{"formula": "R3̄c InF₃(011̄2)/F4̄3m AlP(110) interface", "xc": "r²SCAN+rVV10", "ideal work of separation (W_sep) [J m⁻²]": 1.28, "closest atomic contact across the interface [Å]": 1.74, "interface dipole (ID) [eV]": -0.222}
{"formula": "Fd3̄m Ge(110)/P2₁3 OsSi(110) interface", "xc": "r²SCAN+rVV10", "ideal work of separation (W_sep) [J m⁻²]": 2.44, "closest atomic contact across the interface [Å]": 2.30, "interface dipole (ID) [eV]": -0.698}
{"formula": "Fm-3m LiF(100) on Fm-3m LiI(100)", "xc": "r²SCAN+rVV10", "ideal work of separation (W_sep) [J m⁻²]": 0.214, "closest atomic contact across the interface [Å]": 1.94, "interface dipole (ID) [eV]": -1.42}
{"formula": "P21 HfZrO4(001) [ferroelectric hafnia (100)] on Pca21 ZrO2(100)", "xc": "r²SCAN+rVV10", "ideal work of separation (W_sep) [J m⁻²]": 3.72, "closest atomic contact across the interface [Å]": 2.14, "interface dipole (ID) [eV]": 0.163}
{"formula": "P3̄m1 MgCl₂(0001)/Fm3̄m KCl(110) interface, lattice match 3", "xc": "r²SCAN+rVV10", "ideal work of separation (W_sep) [J m⁻²]": 0.163, "closest atomic contact across the interface [Å]": 3.43, "interface dipole (ID) [eV]": -0.167}
{"formula": "Pm3̄m LuMg(100)/Fm3̄m NaCl(100) interface", "xc": "r²SCAN+rVV10", "remark": "this method failed a lab check: work of separation", "ideal work of separation (W_sep) [J m⁻²]": 0.319}
{"formula": "Fm3̄m CaS(100)/Fm3̄m MgSe(100) interface, lattice match 2", "xc": "r²SCAN+rVV10", "ideal work of separation (W_sep) [J m⁻²]": 0.332, "closest atomic contact across the interface [Å]": 2.59, "interface dipole (ID) [eV]": -0.623}
{"formula": "Fm3̄m YP(100)/Fm3̄m MgO(100) interface", "xc": "r²SCAN+rVV10", "remark": "this method failed a lab check: work of separation", "ideal work of separation (W_sep) [J m⁻²]": 0.516}